Calculated properties

amorphous SiO2 with 4.1 OH per nm², reaction [C2H3O2]* + Ru(tmm)(CO)3 → [C2H3O2]Ru(tmm)(CO)2* + CO (Ru(tmm)(CO)3 = tricarbonyl(trimethylenemethane)ruthenium) at a full inhibitor layer of acetic acid (bound by AcOH + OH* → C2H3O2* + H2O; 3.4 per nm²), less one molecule per cell,, 1.45 nm² cell / rev-vdW-DF2//r2SCAN+rVV10 (remark: not checked against measurements; an unconfirmed saddle; one patch of a glass that a learned potential made; the slab has a lower form) / transition-state energy (relative to the separated reactants) 1.33 eV / activation barrier (from the adsorbed state) 1.86 eV